| formula | symmetry | theory | remark | magnetization M [μB per atom] |
|---|---|---|---|---|
| cubic MoV₂Ti | F4̄3m | PBE | - | 0.00 |
| rhombohedral Mn₃CoTlO₈ | R3̄m | r²SCAN+rVV10 | - | 0.46 |
| rhombohedral Cr₂AgS₄ | R3m | r²SCAN+rVV10 | the magnetic order is undecided | 0.72 |
| triclinic Cu₂GeO₅ | P1̄ | r²SCAN+rVV10 | - | 0.00 |
| orthorhombic CrTi₂Si₆ | C222 | r²SCAN | the magnetic order is undecided | 0.00 |
| tetragonal BiTeI | P4₂/mmc | r²SCAN+rVV10 | - | 0.00 |
| orthorhombic CrCs₂O₃ | Cmcm | r²SCAN+U | - | 0.00 |
| tetragonal CrCuO₄ | I4̄ | r²SCAN | the magnetic order is undecided | 0.17 |
| SrEuRu4P4 | P4/mmm | r²SCAN | - | 0.68 |
| monoclinic CrSrSiO₄ | C2/c | r²SCAN | - | 0.00 |
| ilmenite-type TiZnO₃ | - | r²SCAN+rVV10 | - | 0.00 |
| tetragonal RaS·2H₂O | P4mm | r²SCAN+rVV10 | - | 0.00 |
| Zr2Pt | I4/mcm | r²SCAN | - | 0.00 |
| PrAgBi2 | P4/nmm | r²SCAN | 4f moments left out | 0.00 |
| orthorhombic Ni₂BaGe₂ | Pnma | r²SCAN+rVV10 | - | 0.00 |
| KLuNb2O7 | I-4m2 | HSE06 | - | 0.00 |
| tetragonal CrGd₃O₅Te | P4mm | r²SCAN+U | - | 0.00 |
| tetragonal CrLi₂Se₂ | I4̄2d | r²SCAN+rVV10 | - | 0.80 |
| rhombohedral Bi₂S₃ | R3̄m | r²SCAN+rVV10 | - | 0.00 |
| orthorhombic Zn₂BaAs₂ | - | PBE | - | 0.00 |
| Sr2Rh | I4/mcm | r²SCAN | - | 0.00 |
| trigonal NaMnPO₄·3H₂O | P3 | r²SCAN | - | 0.00 |
| monoclinic BiK | P2₁/c | r²SCAN | - | 0.00 |
| Mn₂CaO₄ marokite | - | r²SCAN+U | - | 0.00 |
| cubic RhAs₂ | Pa3̄ | PBE | - | 0.00 |
| CuMn2F6 | P1 | r²SCAN+U | - | 0.44 |
| rhombohedral CoLiCl₃ | R3c | r²SCAN+U+rVV10 | - | 0.00 |
| orthorhombic Pd₃MnCsAs₂ | Pnma | r²SCAN+rVV10 | - | 0.00 |
| orthorhombic Al₆Be₂Fe₄Gd | Immm | r²SCAN | - | 0.06 |
| monoclinic NiMgSi₂O₆ | C2/c | r²SCAN+U | - | 0.00 |
| tetragonal UCuBa₂O₆ | I4/m | r²SCAN | - | 0.00 |
| monoclinic Mn₃Cd₂O₈ | C2/m | r²SCAN+U | the magnetic order is undecided | 0.69 |